First-principles data

gas-phase electron-impact dissociative ionization e + TaF₅(NH₃) → TaF₅⁺ + NH₃ + 2e | ωB97M-V//ωB97X-D3(BJ) (remark: not checked against measurements) | minimum energy thermochemically required for the reaction at 0 K: 14.69 eV
the gas-phase dissociative electron attachment e⁻ + Ti(OMe)4(OH2) → Ti(OMe)3(OH2) + OCH3⁻ | ωB97M-V//ωB97X-D3(BJ) (remark: not checked against measurements) | minimum energy thermochemically required for the reaction at 0 K: 2.27 eV
gas-phase dissociative ionization e⁻ + SiCl2(OtBu) → SiCl2⁺ + OtBu + 2 e⁻ | PBE0-D3(BJ)//ωB97X-D3(BJ) (remark: not checked against measurements) | minimum energy thermochemically required for the reaction at 0 K: 12.59 eV
gas-phase ion-pair formation e⁻ + Hf(EtCp)(NMe2)2 → Hf(NMe2)2⁺ + EtCp⁻ + e⁻ | PBE0-D3(BJ)//ωB97X-D3(BJ) (remark: not checked against measurements) | minimum energy thermochemically required for the reaction at 0 K: 8.23 eV
gas-phase dissociative ionization e⁻ + NHSiMe3 → (CH3)2SiNH + CH3⁺ + 2 e⁻, parent molecule: trimethylsilylaminyl radical | B2GP-PLYP-D3(BJ)//ωB97X-D3(BJ) (remark: not checked against measurements) | minimum energy thermochemically required for the reaction at 0 K: 11.47 eV
gas-phase dissociative electron attachment e⁻ + SiMe2(tBu) → SiMe2 + tBu⁻ | CCSD(T)//ωB97X-D3(BJ) (remark: not checked against measurements) | minimum energy thermochemically required for the reaction at 0 K: 2.33 eV
reaction TiF₃(g) + e⁻ → TiF₂⁻(g) + F(g) | B2GP-PLYP-D3(BJ)//ωB97X-D3(BJ) (remark: not checked against measurements) | minimum energy thermochemically required for the reaction at 0 K: 5.32 eV
the gas-phase ion-pair formation e⁻ + ZnEt2 → ZnEt⁻ + C2H5⁺ + e⁻ | ωB97M-V//ωB97X-D3(BJ) (remark: not checked against measurements) | minimum energy thermochemically required for the reaction at 0 K: 10.02 eV